Formula, Symmetry, Case, Functional, Remark, Result, measured
Ru₃NbGe₂, "P4/mmm, no. 123", "(110)-oriented surface, thickness t = 8.5 Å", r2SCAN+D3(BJ)+SOC, -, electron work function 4.47 eV, -
Co₅Mn, "P4/mmm, no. 123", "(110)-oriented surface, thickness t = 6.9 Å", HSE06, -, electron work function 4.06 eV, -
PbCdOCl2, P21/c, -, r2SCAN+rVV10, -, volume per atom 22.2 Å3/atom, -
NiFe₃, "R-3m, no. 166", -, PBEsol, -, volume per atom 11.0 Å3/atom, -
M-TaYO₄, -, "Ga_Ta, 1-in-4 replacement", r2SCAN+rVV10, -, net spin magnetic moment per cell 2 μB; maximum local spin moment 0.622 μB, -
chalcopyrite AgGaS2, I-42d, "Sb substituting for Ga, 1 in 8", HSE06, -, theoretical largest energy gap near the Fermi level 1.695 eV; theoretical energy separation between the highest filled and lowest empty states 1.695 eV, "undoped AgGaS2 (chalcopyrite, I-42d): band gap 2.7 eV (298 K)"
ZnCdO₂, "Pna2₁, no. 33", -, PBEsol, -, volume per atom 13.7 Å3/atom, -
Ag₂Au₃, "I4/mmm, no. 139", -, EAM (force field), -, shear modulus (VRH average) 32.66 GPa; E_Hill 90.85 GPa; second-order elastic constant C11 203.6 GPa; second-order elastic constant C12 97.83 GPa; second-order elastic constant C13 124.3 GPa; second-order elastic constant C33 154.0 GPa, -
Sn₂GaIn, "P4/mmm, no. 123", -, LDA, "doubtful: the k-mesh, or the interpolation on it, may be too coarse", average DOS within approximately ±0.4 eV of the Fermi level 0.390 states/eV per atom, -
LaMnO3, Pnma, "Cd substituting for Mn, 1 in 8", r2SCAN, -, net spin magnetic moment per cell 27 μB; maximum local spin moment 3.823 μB, -
NbMoCo4, P-3m1, "(10-10) surface, 8.1 Å film", PBEsol, -, theoretical E_g 0.00 eV, -
RuBa₂NaO₆, -, "film with its surfaces parallel to the (110) planes, thickness ≈ 12 Å, N substituted for the outermost O", HSE06, -, magnetic moment 0.00 μB/atom, -
ZrLa₂SrO₆, "R3, no. 146", "neutral V_La (site 1 of 2), 70-atom host supercell", r2SCAN, -, "avg. 1NN radial relaxation around the defect (+ outward, − inward) 0.425 angstrom; maximum host-atom displacement Δr_max 0.450 angstrom", -
GeS₂, "I-42d, no. 122", "Pt_Ge, 1-in-10 replacement", HSE06, -, theoretical energy separation between the highest filled and lowest empty states 1.082 eV; net spin magnetic moment per cell 2 μB; maximum local spin moment 0.647 μB, -
AlAg₂, "P4/nmm, no. 129", "(100)-oriented surface, thickness t = 10.0 Å", r2SCAN, doubtful, average DOS within approximately ±0.2 eV of the Fermi level 0.334 states/eV per atom, -
WAs, "I4₁md, no. 109", "(110)-oriented surface, thickness t = 7.1 Å", PBEsol, -, average DOS within approximately ±0.2 eV of the Fermi level 0.600 states/eV per atom, -
In₂ZnMg₅, "C2/m, no. 12", "neutral In_Mg (next to 4 In, 6 Mg and 2 Zn), 32-atom host supercell", HSE12s, -, average DOS within approximately ±0.4 eV of the Fermi level 0.338 states/eV per atom, -
Mo₂W₂TaSi₁₀, "I4/mmm, no. 139", "Sn_Si (next to 5 Si, 1 Ta and 4 W), 10% Sn-doped", LDA (VWN), -, average DOS within approximately ±0.4 eV of the Fermi level 0.212 states/eV per atom, -
MnLiF₄, "P2₁/c, no. 14", "(010)-oriented surface, thickness t = 9.3 Å", r2SCAN, -, maximum local spin moment 3.433 μB, -
PdAgO3, Cmmm, "neutral O vacancy (3-fold site), 30-atom cell", r2SCAN, -, "avg. 1NN radial relaxation around the defect (+ outward, − inward) -0.135 angstrom; maximum host-atom displacement Δr_max 0.258 angstrom", -
alpha-MgLiN, "F-43m, no. 216", "neutral V_N, 48-atom host supercell", PBEsol+D3(BJ), "doubtful: the moment doesn't fit the electron count, so bands are partly filled on this k-mesh", net spin magnetic moment per cell 0.776 μB; maximum local spin moment 0.051 μB, -
VSe2, P63/mmc, "sheet, 4 layers", HSE06+D3(BJ), -, theoretical E_g 0.00 eV, -
Zr₂Ni₂Ge₃, "Cmcm, no. 63", "(010)-oriented surface, thickness t = 8.5 Å", HISS, -, theoretical E_g 0.00 eV, -
In₂Sr₂O₅, "C2/m, no. 12", "(100)-oriented surface, thickness t = 19.2 Å", r2SCAN+rVV10, -, E_surf 0.84 J/m², -